Computed values

Ru(0001)-(2×2) with 0.25 ML of O in hcp sites, Sn atom (bonded to 4 N, and to 2 Ru of the surface) of intact adsorbed Sn(NMe2)4, at a coverage of 0.99/nm² by RPBE ΔSCF on r2SCAN+rVV10 geometries (remark: not checked against measurements; at best metastable, as a reacted form is lower; a bond of the surface opens) -> core-level Sn 3d5/2 binding-energy shift (relative to Sn bonded to 4 N in gaseous Sn(NMe2)4, after adding the adsorbate-free surface's work function) -1.26 eV
clean CoSi₂(111) surface with Si–Co–Si trilayer termination, Sn atom (bonded to 4 N, and to Co and Si of the surface) of intact adsorbed Sn(NMe2)4, at a coverage of 0.91/nm² by PBEsol ΔSCF on r2SCAN+rVV10 geometries (remark: not checked against measurements; partly dissociated, with a bond stretched by over 18%; at best metastable, as a reacted form is lower) -> core-level Sn 3d5/2 binding-energy shift (relative to Sn bonded to 4 N in gaseous Sn(NMe2)4, after adding the adsorbate-free surface's work function) -0.16 eV
gaseous tetrakis(dimethylamido)tin (Sn(NMe2)4), Sn atom (bonded to 4 N), one molecule in free space by RPBE ΔSCF on r2SCAN+rVV10 geometries -> core-level Sn 3d5/2 binding-energy shift (relative to Sn bonded to 4 C in gaseous SnMe4) 0.20 eV
α-cristobalite SiO2(101) with 4.9 single silanols per nm², Sn atom (in C6H20HfN3O3Sn; bonded to O and 3 N) of the adsorbed product of the step Hf-O-H* + Sn(NMe2)4 → Hf-O-Sn(NMe2)3* + HNMe2 (earlier: HfCl4 binds at O-H and loses Cl as HCl, then H2O replaces the grafted group's Cl with OH, releasing HCl (three times)), coverage 0.61 per nm² by r2SCAN ΔSCF on r2SCAN+rVV10 geometries (remark: not checked against measurements; the product may have lower forms) -> core-level Sn 3d5/2 binding-energy shift (relative to Sn bonded to 4 N in gaseous Sn(NMe2)4) 0.91 eV, initial-state part of the Sn 3d5/2 shift (relative to Sn bonded to 4 N in gaseous Sn(NMe2)4) 1.41 eV, final-state (screening) part of the Sn 3d5/2 shift (relative to Sn bonded to 4 N in gaseous Sn(NMe2)4) -0.50 eV
gaseous bis(acetylacetonato)tin (Sn(acac)2), Sn atom (bonded to 4 O), one molecule in free space by r2SCAN ΔSCF on r2SCAN+rVV10 geometries -> core-level Sn 3d5/2 binding-energy shift (relative to Sn bonded to 4 C in gaseous SnMe4) 0.65 eV, initial-state part of the Sn 3d5/2 shift (relative to Sn bonded to 4 C in gaseous SnMe4) 0.42 eV, final-state (screening) part of the Sn 3d5/2 shift (relative to Sn bonded to 4 C in gaseous SnMe4) 0.23 eV
hydroxylated (0001) slab of wurtzite ZnO (bridging OH: 5.6 nm⁻²), Sn atom (in C6H18N3Sn; bonded to 3 N, and to 2 O of the surface) of the adsorbed product of the step O-H* + Sn(NMe2)4 → O-Sn(NMe2)3* + HNMe2, at a coverage of 0.92/nm² by PBEsol ΔSCF on r2SCAN+rVV10 geometries (remark: not checked against measurements; the slab has an unscreened polarization field; the product may have lower forms) -> core-level Sn 3d5/2 binding-energy shift (relative to Sn bonded to 4 N in gaseous Sn(NMe2)4) -2.28 eV
2×1-reconstructed Si(100) slab with both atoms of every dimer singly H-terminated, Sn atom (in C6H18N3Sn; bonded to 3 N, and to Si of the surface) of reacted Sn(NMe2)4 (split into C6H18N3Sn (on Si) and C2H6N (on Si)), at a coverage of 0.85/nm² by r2SCAN ΔSCF on r2SCAN+rVV10 geometries (remark: not checked against measurements; other products may be lower) -> core-level Sn 3d5/2 binding-energy shift (relative to Sn bonded to 4 N in gaseous Sn(NMe2)4) -1.07 eV, initial-state part of the Sn 3d5/2 shift (relative to Sn bonded to 4 N in gaseous Sn(NMe2)4) 0.52 eV, final-state (screening) part of the Sn 3d5/2 shift (relative to Sn bonded to 4 N in gaseous Sn(NMe2)4) -1.59 eV
bare (110)-oriented surface of rutile-structured SnO₂, surface Sn atom (bonded to 5 O, and to Cl of the adsorbate; 1.3 Å below the adsorbate-free surface's top heavy atom; one of 2 alike) beside the adsorbed product of the step MoO2Cl2 → MoO2Cl* + Cl*, at a coverage of 0.78/nm² by r2SCAN ΔSCF on r2SCAN+rVV10 geometries (remark: its lab check passed, but had no case like this; the product may have lower forms) -> core-level Sn 3d5/2 binding-energy shift (relative to the substrate's own line) 0.21 eV, initial-state part of the Sn 3d5/2 shift (relative to the substrate's own line) 0.13 eV, final-state (screening) part of the Sn 3d5/2 shift (relative to the substrate's own line) 0.08 eV
bare Cu(111), Sn atom (in ClSn; bonded to Cl, and to 3 Cu of the surface) of reacted SnCl4 (split into Cl2Sn (on Cu) and 2 × Cl (on Cu)), coverage 1.14 per nm² by RPBE ΔSCF on r2SCAN+rVV10 geometries (remark: not checked against measurements; other products may be lower) -> core-level Sn 3d5/2 binding-energy shift (relative to Sn bonded to 4 Cl in gaseous SnCl4, after adding the adsorbate-free surface's work function) -4.46 eV
TiN(111) with a complete O monolayer at the would-be N positions and 1/3 ML of H bound to O, Sn atom (in C6H20N3Sn, which has no bond to the surface; bonded to 3 N) of reacted Sn(NMe2)4 (split into C6H20N3Sn (with H2 from the slab, with no bond to the surface) and C2H7N (with H from the slab, with no bond to the surface)), at a coverage of 1.08/nm² by PBEsol ΔSCF on r2SCAN+rVV10 geometries (remark: not checked against measurements; an idealized termination; other products may be lower; the hole is probably overscreened in this small cell; a charge-transfer final state, so the main line may lie higher) -> core-level Sn 3d5/2 binding-energy shift (relative to Sn bonded to 4 N in gaseous Sn(NMe2)4, after adding the adsorbate-free surface's work function) -1.42 eV
Ir(111)-(2×2) with 0.25 ML of O in fcc sites, Sn atom (bonded to 4 N, and to O and Ir of the surface) of intact adsorbed Sn(NMe2)4, at a coverage of 0.98/nm² by RPBE ΔSCF on r2SCAN+rVV10 geometries (remark: not checked against measurements; partly dissociated, with a bond stretched by over 18%) -> core-level Sn 3d5/2 binding-energy shift (relative to Sn bonded to 4 N in gaseous Sn(NMe2)4, after adding the adsorbate-free surface's work function) -0.57 eV
RuAl(110) (clean surface), Sn atom (in C6H18N3Sn; bonded to 3 N, and to Ru of the surface) of reacted Sn(NMe2)4 (split into C6H18N3Sn (on Al and Ru) and C2H6N (on Al and Ru)), at a coverage of 1.00/nm² by RPBE ΔSCF on r2SCAN+rVV10 geometries (remark: not checked against measurements; other products may be lower) -> core-level Sn 3d5/2 binding-energy shift (relative to Sn bonded to 4 N in gaseous Sn(NMe2)4, after adding the adsorbate-free surface's work function) -1.48 eV
clean Mo(110), Sn atom (bonded to 4 Mo of the surface) of reacted SnCl4 (split into Sn (on Mo) and 4 × Cl (on Mo)), at a coverage of 0.89/nm² by RPBE ΔSCF on r2SCAN+rVV10 geometries (remark: not checked against measurements; other products may be lower) -> core-level Sn 3d5/2 binding-energy shift (relative to Sn bonded to 4 Cl in gaseous SnCl4, after adding the adsorbate-free surface's work function) -6.06 eV
NiAl(110) (clean surface), Sn atom (bonded to 4 N, and to Ni of the surface) of intact adsorbed Sn(NMe2)4, at a coverage of 1.08/nm² by PBEsol ΔSCF on r2SCAN+rVV10 geometries (remark: not checked against measurements; partly dissociated, with a bond stretched by over 18%) -> core-level Sn 3d5/2 binding-energy shift (relative to Sn bonded to 4 N in gaseous Sn(NMe2)4, after adding the adsorbate-free surface's work function) -0.81 eV
gaseous tin tetrabromide (SnBr4), Sn atom (bonded to 4 Br), one molecule in free space by HSE06 ΔSCF on r2SCAN+rVV10 geometries -> core-level Sn 3d5/2 binding-energy shift (relative to Sn bonded to 4 C in gaseous SnMe4) 3.30 eV
Si0.5Ge0.5(100)-(2×1), with one H on each dimer atom, Sn atom (in C6H18N3Sn; bonded to 3 N, and to Ge of the surface) of reacted Sn(NMe2)4 (split into C6H18N3Sn (on Ge) and C2H6N (on Si)), coverage 0.82 per nm² by r2SCAN ΔSCF on r2SCAN+rVV10 geometries (remark: not checked against measurements; one random arrangement of the alloy; other products may be lower) -> core-level Sn 3d5/2 binding-energy shift (relative to Sn bonded to 4 N in gaseous Sn(NMe2)4) -1.13 eV, initial-state part of the Sn 3d5/2 shift (relative to Sn bonded to 4 N in gaseous Sn(NMe2)4) 0.53 eV, final-state (screening) part of the Sn 3d5/2 shift (relative to Sn bonded to 4 N in gaseous Sn(NMe2)4) -1.66 eV